DFT results

NiGe64 [No. 166]
functional: HSE06
calculated E_g: 0.5 eV

Bi6Sr4O13 [No. 38]
functional: r²SCAN+rVV10
total magnetic moment per atom: 0.0 Bohr magnetons per atom

C15 Ni2La [No. 227], (311)-oriented surface, nonmagnetic calculation
functional: r2SCAN
work function: 2.5 eV

La4SeSI4 [No. 166], (0001)-oriented surface
functional: r²SCAN+D4
specific surface energy: 0.1 J/m2

Al8SrNa7O15N [No. 1]
functional: r2SCAN
theoretical density: 2.95 g/cc
decomposition energy (negative if stable): 30 meV atom⁻¹
cohesive energy (E_coh): 5.39 eV/atom

Rh2Ni3 [No. 71]
functional: r2SCAN
theoretical density: 10.51 g/cc
decomposition energy (negative if stable): 18 meV atom⁻¹
cohesive energy (E_coh): 4.93 eV/atom
D(E_F): 0.94 per eV per atom

Ga4Cu3Se8 [No. 6]
functional: r²SCAN+rVV10
theoretical density: 5.49 g/cc
decomposition energy (negative if stable): 13 meV atom⁻¹
cohesive energy (E_coh): 3.63 eV/atom
D(E_F): 0.40 per eV per atom

AlFeO3 [No. 12]
functional: r²SCAN+U, with faces that a learned potential relaxed and DFT didn't
E_form of a 5 nm particle from MLFF-relaxed slabs not re-relaxed in DFT: -2.397 eV/atom

Ir9ThY2 [No. 166]
functional: r2SCAN
elongation of the equilibrium crystal shape: 1.02
equilibrium morphology flatness: 1
dominant facet family's share of the equilibrium crystal shape (ECS) area: 20 %
mean specific surface energy of the Wulff polyhedron: 2.16 J/m2
formation energy of a 5 nm nanoparticle: -0.400 eV/atom
sphericity of the equilibrium crystal shape: 0.97

Mn3NaO7 [No. 148], neutral O-site vacancy
functional: r2SCAN
total magnetic moment change ΔM upon vacancy formation: 2 Bohr magnetons

Th5N4H8 [C2/m]
functional: r2SCAN
enthalpy of formation: -1.2 eV/atom

Au3LaBa [No. 63], (010)-oriented surface
functional: r2SCAN
work function: 3.8 eV

NbSc6Te7Br7 [No. 5]
functional: r²SCAN+D4
enthalpy of formation: -1.5 eV/atom

ordered Hg0.5Cd1.5OF2 [No. 73]
functional: r²SCAN+rVV10
bulk modulus: 100 GPa

B10O9N4 [No. 189]
functional: DD-RSH-CAM
calculated DD-RSH-CAM minimum direct gap minus fundamental gap: 0.00 eV

Hf2AgTe4 [No. 6]
functional: r²SCAN+rVV10
V/N: 30 Å3/atom

RhLa3O7 [No. 63]
functional: r2SCAN
bulk modulus: 121 GPa

Zn2Eu3Sb4 [No. 12]
functional: r²SCAN+rVV10
theoretical density: 7.18 g/cc
decomposition energy (negative if stable): -9 meV atom⁻¹
cohesive energy (E_coh): 3.30 eV/atom
D(E_F): 0.37 per eV per atom

B3AsP2 [Cmc21]
functional: HSE06+D3
calculated energy gap including spin-orbit interaction: 1.62 eV
decomposition energy (negative if stable): 13 meV atom⁻¹

ordered Cs0.25K0.75LuHfO4 [No. 12]
functional: r2SCAN
theoretical density: 6.28 g/cc
decomposition energy (negative if stable): 89 meV atom⁻¹
cohesive energy (E_coh): 6.56 eV/atom

In2MgSeS3 [No. 76]
functional: r²SCAN+rVV10
theoretical density: 4.46 g/cc
decomposition energy (negative if stable): 14 meV atom⁻¹
cohesive energy (E_coh): 3.73 eV/atom

Y2MgNiO6 [P21/m]
functional: r²SCAN+U
bulk modulus: 178 GPa

Mg2MoO5 [C2/m]
functional: r2SCAN
theoretical density: 3.33 g/cc
decomposition energy (negative if stable): 61 meV atom⁻¹
cohesive energy (E_coh): 5.46 eV/atom

SnIn2Ni6Nd7 [No. 38]
functional: r2SCAN
V/N: 23 Å3/atom

ramsdellite MnO2 [Pnma]
functional: r²SCAN+U
total magnetic moment per atom: 0.0 Bohr magnetons per atom

Ga7AgGd8O24 [No. 11], (100)-oriented surface
functional: r2SCAN
specific surface energy: 1.4 J/m2

Mg3BiI3 [No. 214]
functional: r²SCAN+rVV10
theoretical density: 4.08 g/cc
cohesive energy (E_coh): 2.54 eV/atom

Ti4NiGa10Ge [I4/mmm]
functional: r2SCAN
V/N: 15 Å3/atom

Al2Ga2MgO7 [No. 11]
functional: r2SCAN
enthalpy of formation: -2.7 eV/atom

CrTbSi [No. 62]
functional: r2SCAN
shear elastic modulus: 55 GPa
E-modulus: 135 GPa

NiFeSb [No. 189]
functional: PBEsol
calculated E_g: 0.0 eV

Bi2TeS2 [R3m]
functional: HSE06
calculated minimum direct band gap: 1.00 eV